DFT results

## Ac2MgSnO6 [P21/c]
DFT (r2SCAN) results
ΔE_f: -3.07 eV per atom

## Nd2TiO2N2 [Cmce]
DFT (r2SCAN) results
ΔE_f: -2.56 eV per atom

## monoclinic Cu2Ga2Se3S [Pm]
hybrid DFT (HSE06) results
ΔE_f: -0.64 eV per atom

## tetragonal KCuI2 [I4/mcm]
r2SCAN+rVV10 results
ΔE_f: -0.89 eV per atom